Crystal; Case; Theory; Remark; Fermi contact term for ⁶⁹Ga [MHz]; ⁶⁹Ga anisotropic hyperfine parameter b (A∥ = a + 2b) [MHz]
α-gallium nitride; lithium replacing gallium, charge +1, spin 3/2, about Cs symmetry, nucleus: Ga with 4 N at 1.93 to 1.95 Å, 1.95 Å from the atom with the most spin; DD-PBE0 on HSE06 geometries; "a lower, rearranged state exists; the ground state is unsure; the isotropic part lacks core polarization"; -30.8; 0.46